Computed values

r²SCAN run on Cu4 Hf2 Ni3 (C2/m) finished: imaginary part of the interband dielectric function at 3 eV = 13, imaginary part of the interband dielectric function at 5 eV = 7.9
r²SCAN run on TiMnAl2 (P4/mmm) finished: imaginary part of the interband dielectric function at 0.5 eV = 43, imaginary part of the interband dielectric function at 0.75 eV = 42, imaginary part of the interband dielectric function at 1 eV = 31, imaginary part of the interband dielectric function at 1.25 eV = 23, imaginary part of the interband dielectric function at 1.5 eV = 19, imaginary part of the interband dielectric function at 2 eV = 15
r²SCAN run on La1 O1 Y2 Zr1 (P4/mmm) finished: imaginary part of the interband dielectric function at 3 eV = 9.6, imaginary part of the interband dielectric function at 5 eV = 4.0
r²SCAN run on Ba1 In2 La1 Pd4 (P-6m2) finished: imaginary part of the interband dielectric function at 0.5 eV = 87, imaginary part of the interband dielectric function at 0.75 eV = 37, imaginary part of the interband dielectric function at 1 eV = 15, imaginary part of the interband dielectric function at 1.25 eV = 11, imaginary part of the interband dielectric function at 1.5 eV = 8.7, imaginary part of the interband dielectric function at 2 eV = 7.7
r²SCAN run on Hf3 N2 Zn1 (P63/mmc) finished: imaginary part of the interband dielectric function at 0.5 eV = 73, imaginary part of the interband dielectric function at 0.75 eV = 60, imaginary part of the interband dielectric function at 1 eV = 23, imaginary part of the interband dielectric function at 1.25 eV = 23, imaginary part of the interband dielectric function at 1.5 eV = 29, imaginary part of the interband dielectric function at 2 eV = 15
r²SCAN run on Al9 La1 Pt2 (I41/amd) finished: imaginary part of the interband dielectric function at 3 eV = 19, imaginary part of the interband dielectric function at 5 eV = 7.1
r²SCAN run on La1 Mg2 Sr1 (Fm-3m) finished: imaginary part of the interband dielectric function at 0.5 eV = 53, imaginary part of the interband dielectric function at 0.75 eV = 44, imaginary part of the interband dielectric function at 1 eV = 22, imaginary part of the interband dielectric function at 1.25 eV = 15, imaginary part of the interband dielectric function at 1.5 eV = 22, imaginary part of the interband dielectric function at 2 eV = 13
r2SCAN+rVV10 run on La2 Ni1 Te1 (R-3m) finished: imaginary part of the interband dielectric function at 0.5 eV = 48, imaginary part of the interband dielectric function at 0.75 eV = 30, imaginary part of the interband dielectric function at 1 eV = 12, imaginary part of the interband dielectric function at 1.25 eV = 8.6, imaginary part of the interband dielectric function at 1.5 eV = 9.2, imaginary part of the interband dielectric function at 2 eV = 8.6
r²SCAN run on La4 Pd2 Ru1 (C2/m) finished: imaginary part of the interband dielectric function at 3 eV = 15, imaginary part of the interband dielectric function at 5 eV = 6.7
r²SCAN run on Rh3 Sn1 Sr2 (R-3m) finished: imaginary part of the interband dielectric function at 3 eV = 7.5, imaginary part of the interband dielectric function at 5 eV = 6.5
r²SCAN run on Ca2AuSn (Fm-3m) finished: imaginary part of the interband dielectric function at 3 eV = 5.9, imaginary part of the interband dielectric function at 5 eV = 3.3
r²SCAN run on Ca2 Ir3 P4 Rh1 (P-4m2) finished: imaginary part of the interband dielectric function at 0.5 eV = 52, imaginary part of the interband dielectric function at 0.75 eV = 49, imaginary part of the interband dielectric function at 1 eV = 34, imaginary part of the interband dielectric function at 1.25 eV = 25, imaginary part of the interband dielectric function at 1.5 eV = 22, imaginary part of the interband dielectric function at 2 eV = 14
r2SCAN+rVV10 run on C8H7Cl4N2O2 (P21/m) finished: imaginary part of the interband dielectric function at 0.5 eV = 0.00, imaginary part of the interband dielectric function at 0.75 eV = 0.00, imaginary part of the interband dielectric function at 1 eV = 0.00, imaginary part of the interband dielectric function at 1.25 eV = 0.00, imaginary part of the interband dielectric function at 1.5 eV = 0.00, imaginary part of the interband dielectric function at 2 eV = 0.01
r²SCAN run on Ba1 Ga2 Mg1 Si1 (Imm2) finished: imaginary part of the interband dielectric function at 3 eV = 18, imaginary part of the interband dielectric function at 5 eV = 6.1
r²SCAN run on D022-MgAl3 (I4/mmm) finished: imaginary part of the interband dielectric function at 0.5 eV = 65, imaginary part of the interband dielectric function at 0.75 eV = 79, imaginary part of the interband dielectric function at 1 eV = 76, imaginary part of the interband dielectric function at 1.25 eV = 37, imaginary part of the interband dielectric function at 1.5 eV = 27, imaginary part of the interband dielectric function at 2 eV = 37
r²SCAN run on Ba1 H4 Pd1 (Cmcm) finished: imaginary part of the interband dielectric function at 0.5 eV = 16, imaginary part of the interband dielectric function at 0.75 eV = 12, imaginary part of the interband dielectric function at 1 eV = 11, imaginary part of the interband dielectric function at 1.25 eV = 9.7, imaginary part of the interband dielectric function at 1.5 eV = 6.9, imaginary part of the interband dielectric function at 2 eV = 2.8
r²SCAN run on Au2 Cd3 Cs2 (C2/m) finished: imaginary part of the interband dielectric function at 0.5 eV = 52, imaginary part of the interband dielectric function at 0.75 eV = 38, imaginary part of the interband dielectric function at 1 eV = 28, imaginary part of the interband dielectric function at 1.25 eV = 21, imaginary part of the interband dielectric function at 1.5 eV = 15, imaginary part of the interband dielectric function at 2 eV = 7.4
r²SCAN run on Ba2 Ge1 Si1 (Amm2) finished: imaginary part of the interband dielectric function at 3 eV = 14, imaginary part of the interband dielectric function at 5 eV = 6.3
r²SCAN run on Bi3 Ga1 In12 (P4/mmm) finished: imaginary part of the interband dielectric function at 3 eV = 9.3, imaginary part of the interband dielectric function at 5 eV = 1.6
r²SCAN run on Cu3 In1 La3 (Cmcm) finished: imaginary part of the interband dielectric function at 3 eV = 7.5, imaginary part of the interband dielectric function at 5 eV = 6.5
r²SCAN run on Ir2 Mg1 Si1 (Cmcm) finished: imaginary part of the interband dielectric function at 0.5 eV = 59, imaginary part of the interband dielectric function at 0.75 eV = 35, imaginary part of the interband dielectric function at 1 eV = 19, imaginary part of the interband dielectric function at 1.25 eV = 13, imaginary part of the interband dielectric function at 1.5 eV = 11, imaginary part of the interband dielectric function at 2 eV = 11
r²SCAN run on B2 Cu1 Rh3 (Ibam) finished: imaginary part of the interband dielectric function at 0.5 eV = 63, imaginary part of the interband dielectric function at 0.75 eV = 34, imaginary part of the interband dielectric function at 1 eV = 36, imaginary part of the interband dielectric function at 1.25 eV = 33, imaginary part of the interband dielectric function at 1.5 eV = 25, imaginary part of the interband dielectric function at 2 eV = 18
r²SCAN run on Au3 Ca2 Cu1 Ga4 (P-4m2) finished: imaginary part of the interband dielectric function at 3 eV = 5.3, imaginary part of the interband dielectric function at 5 eV = 5.9
r2SCAN+rVV10 run on Ag1 Bi1 Mg1 (R3m) finished: imaginary part of the interband dielectric function at 3 eV = 18, imaginary part of the interband dielectric function at 5 eV = 5.1